Formula	Symmetry	Functional	Remark	Energy of mixing from SbSeI and SbSI in the Pnma structure [meV/atom]
Sb4Se3SI4	Pm	HSE06	doubtful: it includes the strain energy of another functional's geometry	1.719